## Si(100)-(2×1), with one Cl on each dimer atom, etch step (*Si)2(*SiCl)Si• + IF5(g) → (*Si)2(*SiCl)SiF + IF4(g) (the dangling bond taking F from IF5), 1.18 nm² cell
HSE06-D3(BJ)//r2SCAN+rVV10 with a CCSD(T) cluster correction results
remark: this method missed its lab check on barriers; semilocal DFT tends to lower or remove radicals' barriers
ΔE‡ relative to the adsorbed state: 0.54 eV
ETS − E_separated reactants: 0.28 eV

## amorphous Si3N4 with 4.3 NH2 and 4.3 NH per nm², reaction NH2* + BuNH2 → C4H10N* + NH3 (BuNH2 = butylamine), 1.16 nm² cell
rev-vdW-DF2//r2SCAN+rVV10 results
remark: r2SCAN+rVV10 missed its lab check on barriers; a higher saddle may lie on the way; its edge-sharing tetrahedra may be unusually reactive; one patch of a glass that a learned potential made; the slab has a lower form
ΔE‡ (from the adsorbed state): 1.69 eV
energy of the transition state with respect to the separated reactants: 0.87 eV

## single-silanol-terminated (101) surface of α-cristobalite SiO₂ with a hydroxyl density of 4.9 nm⁻², etch step (*O)3ZrF + HCl(g) → (*O)2ZrClF···*OH (HCl adding across the Zr-O back bond; Zr in place of the reacting Si atom), cell area 1.63 nm²
rev-vdW-DF2//r2SCAN+rVV10 results
remark: r2SCAN+rVV10 missed its lab check on barriers; a lower adsorbed state, with the proton already passed, may exist
intrinsic activation barrier (referenced to the adsorbed reactants): 0.23 eV

## clean TiN(100) surface, reaction Ru(EtCp)2 → C14H17Ru* + H* (by C-H scission, on the surface's metal atoms; Ru(EtCp)2 = bis(ethylcyclopentadienyl)ruthenium) at a full inhibitor layer of butyltrihydroxysilane (bound by Si(nBu)(OH)3 → SiC4H11O3* + ½ H2; 5.6 per nm²), surface cell area 1.78 nm²
r2SCAN+rVV10 results
remark: not checked against measurements; a surface atom is drawn up, over an unknown barrier; from a constrained structure, not a true saddle; its electronic state is in doubt
ΔE‡ (from the adsorbed state): 8.97 eV

## bare Co(0001) surface, reaction Ru(C6H6)(chd) → Ru(chd)* + C6H6* (Ru(C6H6)(chd) = (benzene)(1,3-cyclohexadiene)ruthenium), surface cell area 0.84 nm²
rev-vdW-DF2//r2SCAN+rVV10 results
remark: r2SCAN+rVV10 missed its lab check on barriers; a higher saddle may lie on the way; crowded by its periodic images; the adsorbed molecule has a nearly broken bond; the saddle may be that of another motion
ΔE‡ (from the adsorbed state): 0.56 eV

## dimerized Ge(100)-(2×1) with one terminal Ge-Cl bond per dimer atom, etch step (*Ge)2(*GeCl)GeCl + H2O(g) + H2O(g) → (*Ge)2(*GeCl)Ge(OH) + HCl(g) + H2O(g) (H2O replacing Cl, with a second H2O as the proton's relay), cell area 1.28 nm²
r2SCAN+rVV10 results
remark: this method missed its lab check on barriers; a higher saddle may lie on the way; a lower path may exist; the saddle may be that of another motion
intrinsic activation barrier (referenced to the adsorbed reactants): 0.93 eV
energy of the transition state with respect to the infinitely separated reactants: -0.19 eV
reverse barrier from an intermediate: 0.18 eV
overall Ea (max. rise from any state to a later one, incl. desorption): 1.65 eV

## amorphous HfO₂ surface with an OH density of 6.7 nm⁻², reaction O-H* + Hf(OtBu)4 → O-Hf(OtBu)3* + tBuOH (Hf(OtBu)4 = tetrakis(tert-butoxo)hafnium) at a full inhibitor layer of butanethiol (bound by BuSH + OH* → C4H9S* + H2O; 3.3 per nm²), less one molecule per cell,, surface cell area 1.19 nm²
optB88-vdW//r2SCAN+rVV10 results
remark: not checked against measurements; an unconfirmed saddle; crowded by its periodic images; one patch of a glass that a learned potential made
ΔE‡ (from the adsorbed state): 0.42 eV

## bare rutile SnO2(110), reaction HfCl4 → HfCl3* + Cl* (dissociative adsorption), 1.29 nm² cell
HSE06-D3(BJ)//r2SCAN+rVV10 results
remark: r2SCAN+rVV10 missed its lab check on barriers; sensitive to the slab's thickness; the saddle may be that of another motion
transition-state energy relative to the adsorbed state: 0.50 eV
ETS − E(separated reactants): -2.95 eV
backward reaction barrier: 1.48 eV

## bare Mo(110), reaction AlMe2* → AlMe* + Me* (further dissociation; following AlMe3 → AlMe2* + Me*; the grafted Al is bonded to three Mo of the surface), 1.12 nm² cell
r2SCAN+rVV10 results
remark: not checked against measurements
energy barrier: 0.02 eV
backward reaction barrier: 0.31 eV

## hydroxylated anatase TiO₂(001) surface with a terminal OH density of 4.7 nm⁻², reaction O-H* + InMe3 → O-InMe2* + CH4 (first ligand exchange), 1.28 nm² supercell
RPBE//r2SCAN+rVV10 results
remark: r2SCAN+rVV10 missed its lab check on barriers
transition-state energy relative to the adsorbed state: 0.40 eV
ETS − E(separated reactants): 0.37 eV

## Si(001)-(2×1):H surface with SB steps of the rebonded type, bare only at the reaction site, reaction SiH4(g) → SiH3* + H* (dissociative adsorption; SiH3 goes to the Ge atom and H to the Si atom) at two neighbouring rebonded atoms at a step's foot (bare Si and bare Ge), 4.73 nm² supercell
rev-vdW-DF2//r2SCAN+rVV10 results
remark: r2SCAN+rVV10 missed its lab check on barriers
transition-state energy relative to the adsorbed state: 0.13 eV
ETS − E(separated reactants): -0.38 eV
backward reaction barrier: 1.82 eV

## fluorinated w-ZnO(10-10) (11.9 F/nm²), ligand transfer F* + NbCl5 → Cl* + NbFCl4, which hands Cl to a top Zn atom (originally bonded to 4 F and 1 O), 1.34 nm² supercell
ωB97M-V//r2SCAN+rVV10 results
remark: r2SCAN+rVV10 missed its lab check on barriers; a higher saddle may lie on the way; a ligand has nearly transferred in the adsorbed state; a lower path may exist; much of the barrier may be the way back from a partly reacted state; the surface is metastable, as it has a lower form
ΔE‡ relative to the adsorbed state: 0.26 eV